Density, by material and method

### Am (Fm-3m)
| source | value | notes |
|---|---|---|
| experiment | 13.65 g/cm³ | β, fcc, phase stable at 793-1004 C, X-ray density |
| experiment | 13.77 g/cm³ | fcc |
| experiment | 13.78 g/cm³ | ccp |
| r2SCAN | 11.96 g/cm³ | calculated |

### Na3Li3Al2F12 garnet
| source | value | notes |
|---|---|---|
| experiment | 2.77 g/cm³ | cryolithionite, 298 K |
| experiment | 2.78 g/cm³ | cryolithionite, specific gravity |
| experiment | 2.774 g/cm³ | - |
| experiment | 2.772 g/cm³ | cryolithionite |
| r²SCAN+rVV10 | 2.88 g/cm³ | calculated |
| r2SCAN | 2.83 g/cm³ | calculated |
| PBE0 | 2.75 g/cm³ | calculated |

### θ-Al2O3 (C2/m)
| source | value | notes |
|---|---|---|
| experiment | 3600 kg/m³, or 3.6 g/cm³ | θ, approximate value |
| PBE | 3.509 g/cm³ | calculated |
| r2SCAN | 3.62 g/cm³ | calculated |
| PBEsol | 3.591 g/cm³ | calculated |
| LDA | 3.673 g/cm³ | calculated |
| HSE06 | 3.62 g/cm³ | calculated |

### KHg(CN)2Cl·H2O (Pnma)
| source | value | notes |
|---|---|---|
| experiment | 3.15 g/cm³ | - |
| r²SCAN+rVV10 | 3.37 g/cm³ | calculated |